We ran rMS-RPBEl on Ga<sub>2</sub>Al<sub>3</sub>O<sub>8</sub> (C2/m, no. 12) and found that its electronic density of states near the Fermi level (within about 0.4 eV) is 0.386 states/eV per atom.
We ran r2SCAN on Mn substituting for Ni in V6IrNi (Pm-3) (1 in 4) and found that its electronic density of states near the Fermi level (within about 0.4 eV) is 0.850 states/eV per atom.
When BeZn<sub>3</sub>S<sub>4</sub> (Fmm2, no. 42) is calculated with PBEsol (remark: doubtful: it relaxed to a cell whose proportions differ from the given one's by over 8%), the cell volume per atom is 17.8 Å³ per atom.
We ran optB88-vdW on Mg<sub>2</sub>Cu<sub>4</sub>SiGeS<sub>6</sub>Se<sub>2</sub> (Cm, no. 8) and found that its electron effective mass m* is 0.24 m_0.